HLE17 run on Ta2O5 (space group C2/m) finished: average electron effective mass = 0.82 m0
r2SCAN run on Ni2CoMn(100) surface (space group I4/mmm), 6.9 Å thick film finished: electron work function = 4.48 eV
HSE06 run on MnTe2 (space group P-3m1) finished: magnetic moment per atom = 1.04 μ_B/atom
r2SCAN run on PdScY (space group Pnma) finished: electronic DOS in a window of about ±0.4 eV centered on the Fermi energy = 1.027 states/eV per atom